With PBEsol+DMFT, we obtain for MoWAs2Br2 (P3m1) ((0001) biaxial strain, ε = -1%) a maximum long-time d-shell magnetic moment in the paramagnetic phase of 0.000 μ_B and a largest instantaneous d-shell magnetic moment of 1.714 μ_B.
Calculations on Al2PtZn2IrMn2 (P-4m2) with PBEsol+DMFT yield a maximum long-time d-shell magnetic moment in the paramagnetic phase of 3.387 μ_B and a largest instantaneous d-shell magnetic moment of 3.557 μ_B.
With PBEsol+DMFT, we obtain for Pd4ZnAg2 (Immm) a maximum long-time d-shell magnetic moment in the paramagnetic phase of 0.016 μ_B, a largest instantaneous d-shell magnetic moment of 0.563 μ_B and a quasiparticle mass enhancement of 1.015.
Calculations on VMoTe4 (P-3m1) ((0001) biaxial strain, ε = -1%) with PBEsol+DMFT yield a maximum long-time d-shell magnetic moment in the paramagnetic phase of 0.761 μ_B, a largest instantaneous d-shell magnetic moment of 2.007 μ_B and a quasiparticle mass enhancement of 1.750.
Calculations on Pd3Pt3Ge8 (P2/m) (P2/m order with 0% unlike pairs) with PBEsol+DMFT yield a maximum long-time d-shell magnetic moment in the paramagnetic phase of 0.018 μ_B, a largest instantaneous d-shell magnetic moment of 0.781 μ_B and a quasiparticle mass enhancement of 1.006.
With PBEsol+DMFT, we obtain for Zn6CoMn (Fm-3m) a maximum long-time d-shell magnetic moment in the paramagnetic phase of 2.443 μ_B and a largest instantaneous d-shell magnetic moment of 2.808 μ_B.
With PBEsol+DMFT, we obtain for Ni6AlSe2 (I4mm) (on the lattice of Ni6AlTe2) a maximum long-time d-shell magnetic moment in the paramagnetic phase of 0.468 μ_B, a largest instantaneous d-shell magnetic moment of 1.028 μ_B and a quasiparticle mass enhancement of 1.955.
Calculations on Ag3FeF7 (Cmmm) ([100]–[001] shear strain: +3.6%) with PBEsol+DMFT yield a maximum long-time d-shell magnetic moment in the paramagnetic phase of 4.818 μ_B and a largest instantaneous d-shell magnetic moment of 4.835 μ_B.
Calculations on Co3Sn4 (R-3m) (on the lattice of Rh3Sn4) with PBEsol+DMFT yield a maximum long-time d-shell magnetic moment in the paramagnetic phase of 0.624 μ_B, a largest instantaneous d-shell magnetic moment of 1.460 μ_B and a quasiparticle mass enhancement of 1.740.
Calculations on ZnPt6Mn (P4/mmm) with PBEsol+DMFT yield a maximum long-time d-shell magnetic moment in the paramagnetic phase of 3.884 μ_B and a largest instantaneous d-shell magnetic moment of 3.999 μ_B.
Calculations on V2PdSe6 (C2/m) with PBEsol+DMFT yield a maximum long-time d-shell magnetic moment in the paramagnetic phase of 0.632 μ_B, a largest instantaneous d-shell magnetic moment of 1.921 μ_B and a quasiparticle mass enhancement of 1.574.
Calculations on InNi5P (P4/mmm) with PBEsol+DMFT yield a maximum long-time d-shell magnetic moment in the paramagnetic phase of 0.038 μ_B, a largest instantaneous d-shell magnetic moment of 0.985 μ_B and a quasiparticle mass enhancement of 1.361.